Computed values

When the removal of one surface atom as WCl4(g) on clean W(110) surface after uptake of 14.2 Cl atoms/nm² (0.85 nm² cell) is calculated with r2SCAN+rVV10 (remark: not checked against measurements; a rebuilt layer, which a real surface needn't reach; an upper bound), the energy required for removal at the least strongly held site found, any ligands being taken from the surface is 0.89 eV.
We ran rev-vdW-DF2//r2SCAN+rVV10 on the removal of one surface atom as SiF2(g) on Si(100) 2×1 with both atoms of every dimer bearing one H, and F in place of 5.1 H per nm² (1.18 nm² cell) (remark: not checked against measurements; an upper bound) and found that its energy required for removal at the least strongly held site found, any ligands being taken from the surface is 4.18 eV.
When the removal of one surface atom as Ru(g) on initially bare Ru(0001), after adsorbing 1.3 Br per nm² (0.76 nm² cell) is calculated with rev-vdW-DF2//r2SCAN+rVV10 (remark: not checked against measurements; an upper bound), the energy required for removal at the least strongly held site found, any ligands being taken from the surface is 8.74 eV.
When the removal of one surface atom as RuI4(g) on RuAl (110) surface, bare before adsorption, with 12.0 × 10¹⁴ I atoms/cm² adsorbed (1.00 nm² cell) is calculated with rev-vdW-DF2//r2SCAN+rVV10 (remark: not checked against measurements; a rebuilt layer, which a real surface needn't reach; an upper bound; r2SCAN+rVV10's magnetism here may be an artefact), the energy required for removal at the least strongly held site found, any ligands being taken from the surface is 2.82 eV.
We ran r2SCAN+rVV10 on the removal of one surface atom as H2O(g) on clean (111) surface of cubic bixbyite In₂O₃ following hydrogen adsorption to a coverage of 10.1 atoms/nm² (1.78 nm² cell) (remark: not checked against measurements; a rebuilt layer, which a real surface needn't reach; an upper bound; electrons probably enter the slab's conduction band, so it's sensitive to the cell and method) and found that its energy required for removal at the least strongly held site found, any ligands being taken from the surface is 0.78 eV.
We ran rev-vdW-DF2//r2SCAN+rVV10 on the removal of one surface atom as InF3(g) on initially bare amorphous InGaZnO4, after adsorbing 6.0 HF per nm² (1.16 nm² cell) (remark: not checked against measurements; a rebuilt layer, which a real surface needn't reach; an upper bound; one patch of a glass that a learned potential made) and found that its energy required for removal at the least strongly held site found, any ligands being taken from the surface is 3.96 eV.
When the removal of one surface atom as SiF2(g) on Si0.5Ge0.5(100)-(2×1), with one H on each dimer atom, after adsorbing 1.6 HF per nm² (1.23 nm² cell) is calculated with HSE06//r2SCAN+rVV10 (remark: not checked against measurements; a rebuilt layer, which a real surface needn't reach; an upper bound; one random arrangement of the alloy), the energy required for removal at the least strongly held site found, any ligands being taken from the surface is 2.96 eV.
When the removal of one surface atom as Rh(g) on initially bare Rh(111), after adsorbing 16.1 H per nm² (0.75 nm² cell) is calculated with rev-vdW-DF2//r2SCAN+rVV10 (remark: not checked against measurements; an upper bound; r2SCAN+rVV10's magnetism here may be an artefact), the energy required for removal at the least strongly held site found, any ligands being taken from the surface is 7.21 eV.
We ran r2SCAN+rVV10 on the removal of one surface atom as TiF(g) on initially bare TiN(100), after adsorbing 5.6 F per nm² (0.71 nm² cell) (remark: not checked against measurements; an upper bound) and found that its energy required for removal at the least strongly held site found, any ligands being taken from the surface is 7.62 eV.
We ran r2SCAN+rVV10 on the removal of one surface atom as InF3(g) on initially bare InP(110), after adsorbing 8.2 F per nm² (1.47 nm² cell) (remark: not checked against measurements; a rebuilt layer, which a real surface needn't reach; an upper bound) and found that its energy required for removal at the least strongly held site found, any ligands being taken from the surface is 3.92 eV.
We ran rev-vdW-DF2//r2SCAN+rVV10 on the removal of one surface atom as MoBr4(g) on clean Mo(110) surface after uptake of 7.2 Br atoms/nm² (0.84 nm² cell) (remark: not checked against measurements; an upper bound) and found that its energy required for removal at the least strongly held site found, any ligands being taken from the surface is 8.99 eV.
When the removal of one surface atom as TiBr4(g) on initially clean anatase TiO₂(101) after substitution of 5.2 O atoms per nm², each by 2 Br (1.16 nm² cell) is calculated with RPBE//r2SCAN+rVV10 (remark: not checked against measurements; a rebuilt layer, which a real surface needn't reach; an upper bound), the energy required for removal at the least strongly held site found, any ligands being taken from the surface is 0.52 eV.
We ran r2SCAN+rVV10 on the removal of one surface atom as CuF(g) on clean Cu(111) surface after uptake of 13.7 F atoms/nm² (0.66 nm² cell) (remark: not checked against measurements; a rebuilt layer, which a real surface needn't reach; an upper bound) and found that its energy required for removal at the least strongly held site found, any ligands being taken from the surface is 4.03 eV.
When the removal of one surface atom as Ge(g) on initially bare Ge(100), with buckled dimers (p(2×2)), after adsorbing 12.5 O per nm² (1.28 nm² cell) is calculated with r2SCAN+rVV10 (remark: not checked against measurements; a rebuilt layer, which a real surface needn't reach; an upper bound), the energy required for removal at the least strongly held site found, any ligands being taken from the surface is 5.34 eV.
When the removal of one surface atom as ZnBr2(g) on initially clean w-ZnO(101̄0) after exchanging 6.0 O per nm² for 2 Br each (1.34 nm² cell) is calculated with RPBE//r2SCAN+rVV10 (remark: not checked against measurements; an upper bound), the energy required for removal at the least strongly held site found, any ligands being taken from the surface is -0.61 eV.
We ran RPBE//r2SCAN+rVV10 on the removal of one surface atom as H2O(g) on initially bare α-quartz SiO2(0001), closed by siloxane bridges, after adsorbing 3.5 HBr per nm² (1.44 nm² cell) (remark: not checked against measurements; a rebuilt layer, which a real surface needn't reach; an upper bound) and found that its energy required for removal at the least strongly held site found, any ligands being taken from the surface is 0.76 eV.
We ran rev-vdW-DF2//r2SCAN+rVV10 on the removal of one surface atom as Pt(g) on initially bare Pt(111), after adsorbing 3.7 O per nm² (0.80 nm² cell) (remark: not checked against measurements; an upper bound) and found that its energy required for removal at the least strongly held site found, any ligands being taken from the surface is 6.73 eV.
We ran r2SCAN+rVV10 on the removal of one surface atom as GaF3(g) on GaN (101̄0) surface, bare before adsorption, with 12.2 × 10¹⁴ F atoms/cm² adsorbed (0.99 nm² cell) (remark: not checked against measurements; a rebuilt layer, which a real surface needn't reach; an upper bound) and found that its energy required for removal at the least strongly held site found, any ligands being taken from the surface is 3.86 eV.
We ran RPBE//r2SCAN+rVV10 on the removal of one surface atom as Al(g) on clean Al(110) surface after uptake of 6.7 S atoms/nm² (0.90 nm² cell) (remark: not checked against measurements; a rebuilt layer, which a real surface needn't reach; an upper bound) and found that its energy required for removal at the least strongly held site found, any ligands being taken from the surface is 3.56 eV.
When the removal of one surface atom as H2O(g) on initially bare monoclinic HfO2(-111), after adsorbing 1.5 HBr per nm² (1.31 nm² cell) is calculated with RPBE//r2SCAN+rVV10 (remark: not checked against measurements; an upper bound), the energy required for removal at the least strongly held site found, any ligands being taken from the surface is 1.83 eV.
When the removal of one surface atom as NH3(g) on AlN(10-10), with one NH2 on each top Al and one H on each top N, after adsorbing 2.2 HCl per nm² (0.93 nm² cell) is calculated with r2SCAN+rVV10 (remark: not checked against measurements; an upper bound), the energy required for removal at the least strongly held site found, any ligands being taken from the surface is 0.87 eV.
We ran r2SCAN+rVV10 on the removal of one surface atom as Ni(g) on clean Ni(110) surface after uptake of 1.5 H atoms/nm² (0.68 nm² cell) (remark: not checked against measurements; an upper bound; its electronic state is in doubt) and found that its energy required for removal at the least strongly held site found, any ligands being taken from the surface is 5.38 eV.
When the removal of one surface atom as CF4(g) on 4H-SiC(0001), with one H on each top Si atom, after adsorbing 6.1 HF per nm² (0.98 nm² cell) is calculated with HSE06//r2SCAN+rVV10 (remark: not checked against measurements; a rebuilt layer, which a real surface needn't reach; an upper bound; on the hexagonally stacked one of this polytype's two terraces), the energy required for removal at the least strongly held site found, any ligands being taken from the surface is 9.31 eV.
We ran RPBE//r2SCAN+rVV10 on the removal of one surface atom as GaF3(g) on rearranged bare (010) surface of β-Ga₂O₃ after fluorine replaces 7.3 oxygen atoms per square nanometer in a ratio of 2 F to one O (1.37 nm² cell) (remark: not checked against measurements; a rebuilt layer, which a real surface needn't reach; an upper bound) and found that its energy required for removal at the least strongly held site found, any ligands being taken from the surface is 2.90 eV.